First-principles data

indium zinc oxide (amorphous, 1 In per 2 Zn), O atom (of a hydroxyl; neighbours In at 2.22 Å (which has 6 O), In at 2.23 Å (6 O); H at 0.968 Å; 0.97 Å from the defect) at interstitial H (charge -1; as a hydroxyl; nearest metals In at 2.5 Å, In at 2.6 Å, In at 2.8 Å, In at 2.9 Å and In at 3.3 Å) by HSE06 ΔSCF on r2SCAN geometries (remark: a learned potential made the glass; metals trap two of the electrons, and in HSE06 such forms are almost never as stable as charge +1; includes a lasting rearrangement of the glass; without the cell's charged background, about 0.2 eV higher per unit of positive charge) → core-level O 1s binding-energy shift (relative to its element's mean in the defect-free film) 1.48 eV